DFT (r2SCAN) run on V5S4 [I4/m], neutral V vacancy, site 8h at 0.3 0.38 0, V-rich finished: defect formation energy (no ionic relaxation) = 1.12 eV, ΔM_tot = 2.7 Bohr magnetons
r2SCAN+U run on delafossite palladium cobalt oxide [R3̄m], neutral V_{O}, O-rich regime finished: defect formation energy (no ionic relaxation) = 4.41 eV, ΔM_tot = 0.0 Bohr magnetons
DFT (r2SCAN) run on triclinic CaO₅Si₂, neutral V_{O}, Wyckoff 2i, x = 0.07, y = 0.2, z = 0.39, oxygen-rich growth finished: defect formation energy (no ionic relaxation) = 6.22 eV, ΔM_tot = 0.0 Bohr magnetons
r2SCAN+rVV10 run on tungsten sulfide selenide [P3̄m1], neutral V_{Se}, Se-rich regime finished: defect formation energy (no ionic relaxation) = 3.16 eV, ΔM_tot = 0.0 Bohr magnetons
DFT (r2SCAN) run on C15 Al₂Sc [Fd3̄m], neutral V_{Al}, Al-rich regime finished: defect formation energy (no ionic relaxation) = 2.24 eV, ΔM_tot = 0.0 Bohr magnetons
DFT (r2SCAN) run on ScHf3C2S2 [P3m1], neutral Hf vacancy, site 1b at 1/3 2/3 0.5, Hf-rich finished: defect formation energy (no ionic relaxation) = 4.31 eV, ΔM_tot = 0.0 Bohr magnetons
r2SCAN+rVV10 run on Ge₂SSe [R3m], neutral V_{Se}, Se-rich regime finished: defect formation energy (no ionic relaxation) = 2.61 eV, ΔM_tot = 0.0 Bohr magnetons
DFT (r2SCAN) run on Y3Pd4 [R-3], neutral Y vacancy, Y-rich finished: defect formation energy (no ionic relaxation) = 3.55 eV, ΔM_tot = 0.0 Bohr magnetons
DFT (r2SCAN) run on Cu₆Hf₂Zr [P6/mmm], neutral V_{Cu}, Cu-rich regime finished: defect formation energy (no ionic relaxation) = 1.61 eV, ΔM_tot = 0.0 Bohr magnetons
DFT (r2SCAN) run on AlMo₄S₈ [F4̄3m], neutral V_{S}, 16e site (0.63, 0.63, 0.63), under S-rich conditions finished: defect formation energy (no ionic relaxation) = 4.16 eV, ΔM_tot = 0.0 Bohr magnetons
DFT (r2SCAN) run on neodymium oxyselenide [P3̄m1], neutral V_{Se}, Se-rich regime finished: defect formation energy (no ionic relaxation) = 4.86 eV, net magnetic moment change without the 4f contribution = 0.0 Bohr magnetons
DFT (r2SCAN) run on chopinite Mg3(PO4)2 [P21/c], neutral P vacancy, P-rich finished: defect formation energy (no ionic relaxation) = 16.47 eV, ΔM_tot = 1 Bohr magnetons
DFT (r2SCAN) run on BaCuFTe [P4/nmm], neutral V_{Cu}, Cu-rich regime finished: defect formation energy (no ionic relaxation) = -0.02 eV
DFT (r2SCAN) run on Zr2Ni12P7 [P-6], neutral Zr vacancy, site 1d at 1/3 2/3 0.5, Zr-rich finished: defect formation energy (no ionic relaxation) = 3.18 eV, ΔM_tot = 0.0 Bohr magnetons
DFT (r2SCAN) run on SrZn₂ [P6₃/mmc], neutral V_{Zn}, 6h position, fractional coordinates 0.85, 0.69, 0.25, under zinc-rich conditions finished: defect formation energy (no ionic relaxation) = 1.02 eV
DFT (r2SCAN) run on Cl₃O₆Pr₃U [P6₃/m], neutral V_{O}, O-rich regime finished: defect formation energy (no ionic relaxation) = 5.27 eV, net magnetic moment change without the 4f contribution = 2 Bohr magnetons
DFT (r2SCAN) run on Ca₃MoO₆ [P2₁/c], neutral V_{O}, 4e site (0.17, 0.18, 0.45), under O-rich conditions finished: defect formation energy (no ionic relaxation) = 6.44 eV
DFT (r2SCAN) run on Ga₂Pd₅Sr [Immm], neutral V_{Pd}, palladium-rich environment, lattice site 2d at (x, y, z) = (0.5, 0, 0.5) finished: defect formation energy (no ionic relaxation) = 1.85 eV, ΔM_tot = 0.0 Bohr magnetons
DFT (r2SCAN) run on magnesium metaphosphate [C2/c], neutral V_{O}, 8f (0.23, 0.08, 0.85), under oxygen-rich growth conditions finished: defect formation energy (no ionic relaxation) = 4.70 eV, ΔM_tot = 0.0 Bohr magnetons
DFT (r2SCAN) run on Ti2Cu3 [P4/nmm], neutral Cu vacancy, site 2c at 0.25 0.25 0.46, Cu-rich finished: defect formation energy (no ionic relaxation) = 1.50 eV, ΔM_tot = 0.1 Bohr magnetons
DFT (r2SCAN) run on AlCu₂PtSc₄ [R3̄m], neutral V_{Pt}, Pt-rich regime finished: defect formation energy (no ionic relaxation) = 3.60 eV, ΔM_tot = 0.0 Bohr magnetons
DFT (r2SCAN) run on Ge₃O₉RbTa [P6̄c2], neutral V_{Rb}, Rb-rich regime finished: defect formation energy (no ionic relaxation) = 6.56 eV, ΔM_tot = 1 Bohr magnetons
DFT (r2SCAN) run on LaO₁₂Y₇ [C2/c], neutral V_{Y}, 4e site (0, 0.22, 0.25), under Y-rich conditions finished: defect formation energy (no ionic relaxation) = 15.69 eV, ΔM_tot = 1 Bohr magnetons
DFT (r2SCAN) run on PtSe [P4₂/mmc], neutral V_{Pt}, Pt-rich regime finished: defect formation energy (no ionic relaxation) = 1.82 eV, ΔM_tot = 0.0 Bohr magnetons
DFT (r2SCAN) run on cubic strontium titanium trioxide [Pm3̄m], neutral V_{O}, O-rich regime finished: defect formation energy (no ionic relaxation) = 6.50 eV, ΔM_tot = 0.0 Bohr magnetons
DFT (r2SCAN) run on AsNiTa [Pnma], neutral V_{As}, As-rich regime finished: defect formation energy (no ionic relaxation) = 2.68 eV, ΔM_tot = 0.0 Bohr magnetons
DFT (r2SCAN) run on Al₉Co₂Sr [P6/mmm], neutral V_{Al}, 6m, x = 0.22, y = 0.43, z = 0.5, aluminum-rich environment finished: defect formation energy (no ionic relaxation) = 2.58 eV, ΔM_tot = 0.0 Bohr magnetons
DFT (r2SCAN) run on IrLiO₆Sr₃ [C2/c], neutral V_{Li}, Li-rich regime finished: defect formation energy (no ionic relaxation) = 3.68 eV
DFT (r2SCAN) run on naquite (iron monosilicide), neutral V_{Fe}, Fe-rich regime finished: defect formation energy (no ionic relaxation) = 1.56 eV, ΔM_tot = 2.2 Bohr magnetons
DFT (r2SCAN) run on K(IF5)2(HF2) [I4/mcm], neutral H vacancy, H-rich finished: defect formation energy (no ionic relaxation) = 3.99 eV, ΔM_tot = 1 Bohr magnetons
DFT (r2SCAN) run on Cu₂InZr₂ [P4₂/mnm], neutral V_{Zr}, Wyckoff site 4g, x = 0.31, y = 0.69, z = 0, zirconium-rich environment finished: defect formation energy (no ionic relaxation) = 2.90 eV, ΔM_tot = -2.4 Bohr magnetons
DFT (r2SCAN) run on MnTaV [Cmcm], neutral v_{V}, V-rich regime (remark: ends as Mn on V's site beside a vacancy of Mn) finished: defect formation energy (no ionic relaxation) = 3.85 eV